DFT results

The reaction O-H* + Cu(dmap)2 → O-Cu(dmap)* + Hdmap (Cu(dmap)2 = bis(1-dimethylamino-2-propoxo)copper) on a-SiO₂ slab with 4.1 surface OH per nm² (1.45 nm² supercell, gas pressure 10 Pa) was studied in transition-state theory on ωB97M-V//r2SCAN+rVV10 (remark: not checked against measurements; one patch of a glass that a learned potential made; the slab has a lower form), where its Arrhenius activation energy of the gaseous product's desorption step, 250 °C equals 1.12 eV and its log10 of the desorption rate constant of the gaseous product in s⁻¹ at 250 °C equals 8.3.

The reaction N-H* + RuCp2 → N-Ru(C5H5)* + CpH (RuCp2 = bis(cyclopentadienyl)ruthenium) on amorphous Si3N4 with 4.3 F and 4.3 NH per nm² (1.16 nm² cell, gas at 10 Pa) was studied in transition-state theory on r2SCAN+rVV10 (remark: not checked against measurements; its edge-sharing tetrahedra may be unusually reactive; one patch of a glass that a learned potential made; the slab has a lower form), where its Arrhenius activation energy of the gaseous product's desorption step, 250 °C equals 1.71 eV, its log10 of the prefactor of desorption of the gaseous product in s⁻¹ at 250 °C equals 19.1 and its log10 of the desorption rate constant of the gaseous product in s⁻¹ at 250 °C equals 2.7.

Within transition-state theory on ωB97M-V//r2SCAN+rVV10, the reaction CHO2* + H2O → HCOOH + OH* at a full inhibitor layer of HCOOH (bound by HCOOH + OH* → CHO2* + H2O; 6.7 per nm²) on a-HfO₂ slab with 6.7 surface OH per nm² (1.19 nm² supercell, gas pressure 10 Pa) (remark: r2SCAN+rVV10 missed its lab check on layers' densities and losses; one patch of a glass that a learned potential made; with estimated vibrations) is found to have an Arrhenius activation energy of the gaseous product's desorption step, 250 °C of 0.82 eV and a log10 of the desorption rate constant of the gaseous product in s⁻¹ at 250 °C of 10.7.

Within transition-state theory on ωB97M-V//r2SCAN+rVV10, the reaction O-H* + Ru(acac)2(CO)2 → O-Ru(acac)(CO)2* + Hacac (Ru(acac)2(CO)2 = bis(acetylacetonato)dicarbonylruthenium) on amorphous Al2O3 with 7.2 OH per nm² (2.22 nm² cell, gas at 10 Pa) (remark: not checked against measurements; one patch of a glass that a learned potential made; the slab has a lower form) is found to have an Arrhenius activation energy of the gaseous product's desorption step, 250 °C of 1.52 eV and a log10 of the desorption rate constant of the gaseous product in s⁻¹ at 250 °C of 4.3.

The reaction C8H17S* + H2O → OctSH + OH* at a full inhibitor layer of 1-octanethiol (bound by OctSH → C8H17S* + ½ H2; 6.1 per nm²) on clean tungsten (110) surface (1.48 nm² supercell, gas pressure 10 Pa) was studied in transition-state theory on rev-vdW-DF2//r2SCAN+rVV10 (remark: r2SCAN+rVV10 missed its lab check on layers' densities and losses), where its Arrhenius activation energy of the gaseous product's desorption step, 250 °C equals 1.23 eV and its log10 of the desorption rate constant of the gaseous product in s⁻¹ at 250 °C equals 8.8.

Within transition-state theory on optB88-vdW//r2SCAN+rVV10, the reaction O-H* + Ru(EtCp)2 → O-Ru(EtCp)* + EtCpH (Ru(EtCp)2 = bis(ethylcyclopentadienyl)ruthenium) at a full inhibitor layer of (dimethylamino)trimethylsilane (bound by SiMe3(NMe2) + H* → SiC3H9* + C2H7N; 2.3 per nm²), less one molecule per cell, on hydroxylated rutile SnO₂(110), with 4.7 terminal OH and 4.7 bridging OH per nm² (1.29 nm² supercell, gas pressure 10 Pa) (remark: not checked against measurements; sensitive to the slab's thickness; with estimated vibrations) is found to have an Arrhenius activation energy of the gaseous product's desorption step, 250 °C of 1.70 eV and a log10 of the desorption rate constant of the gaseous product in s⁻¹ at 250 °C of 0.9.

Within transition-state theory on optB88-vdW//r2SCAN+rVV10, the reaction C5H7N2* + H2 → IMe + H* at a full inhibitor layer of 1,3-dimethylimidazol-2-ylidene (bound by IMe → C5H7N2* + ½ H2; 3.4 per nm²) on bare (100) face of TiN (1.78 nm² supercell, gas pressure 10 Pa) (remark: r2SCAN+rVV10 missed its lab check on layers' densities and losses) is found to have an Arrhenius activation energy of the gaseous product's desorption step, 250 °C of 1.67 eV and a log10 of the desorption rate constant of the gaseous product in s⁻¹ at 250 °C of 3.1.

Within transition-state theory on optB88-vdW//r2SCAN+rVV10, the reaction [C4H3S]* + Ru(tmm)(CO)3 → [C4H3S]Ru(tmm)(CO)2* + CO (Ru(tmm)(CO)3 = tricarbonyl(trimethylenemethane)ruthenium) at a full inhibitor layer of thiophene (bound by thiophene → C4H3S* + ½ H2; 4.7 per nm²), less one molecule per cell, on clean copper (111) surface (1.48 nm² supercell, gas pressure 10 Pa) (remark: not checked against measurements; the separated products may be too high; with estimated vibrations) is found to have an Arrhenius activation energy of the gaseous product's desorption step, 250 °C of 0.45 eV and a log10 of the desorption rate constant of the gaseous product in s⁻¹ at 250 °C of 10.2.

Within transition-state theory on ωB97M-V//r2SCAN+rVV10, the reaction O-H* + HfCl4 → O-HfCl3* + HCl on GaN(0001) with 3/4 ML OH and 1/4 ML H₂O on the top-layer Ga atoms (1.05 nm² supercell, gas pressure 10 Pa) (remark: not checked against measurements; other bonds change too; the polar slab has an unscreened field; the slab has a lower form) is found to have an Arrhenius activation energy of the gaseous product's desorption step, 250 °C of 0.21 eV and a log10 of the desorption rate constant of the gaseous product in s⁻¹ at 250 °C of 12.4.

Within transition-state theory on rev-vdW-DF2//r2SCAN+rVV10, the reaction C2H3O2* → CH3* + CO2 at a full inhibitor layer of acetic acid (bound by AcOH → C2H3O2* + ½ H2; 5.2 per nm²) on distorted bare cubic TaN(100) surface (supercell area of 1.54 nm²) (remark: r2SCAN+rVV10 missed its lab check on layers' densities and losses; a structure isn't fully relaxed; the ideal slab's distortion is peculiar to this cell; with estimated vibrations) is found to have an Arrhenius activation energy of the gaseous product's desorption step, 250 °C of 0.55 eV and a log10 of the desorption rate constant of the gaseous product in s⁻¹ at 250 °C of 10.6.

Within transition-state theory on HSE06-D3(BJ)//r2SCAN+rVV10, the reaction RuEt(CO)2* + H2 → RuH(CO)2* + C2H6 on wurtzite CoO(0001) with 5.7 bridging OH per nm² (a model of cobalt's native oxide), carrying the product of O-H* + RuCpEt(CO)2 → O-RuEt(CO)2* + CpH (1.40 nm² cell, gas at 10 Pa) (remark: not checked against measurements) is found to have an Arrhenius activation energy of the gaseous product's desorption step, 250 °C of 0.21 eV and a log10 of the desorption rate constant of the gaseous product in s⁻¹ at 250 °C of 11.8.

The reaction C2H5O* + H2 → EtOH + H* at a full inhibitor layer of ethanol (bound by EtOH + OH* → C2H5O* + H2O; 4.7 per nm²) on a-Ta₂O₅ slab with 4.7 surface OH per nm² (1.27 nm² supercell, gas pressure 10 Pa) was studied in transition-state theory on optB88-vdW//r2SCAN+rVV10 (remark: r2SCAN+rVV10 missed its lab check on layers' densities and losses; one patch of a glass that a learned potential made; the slab has a lower form; with estimated vibrations), where its Arrhenius activation energy of the gaseous product's desorption step, 250 °C equals 0.77 eV and its log10 of the desorption rate constant of the gaseous product in s⁻¹ at 250 °C equals 10.5.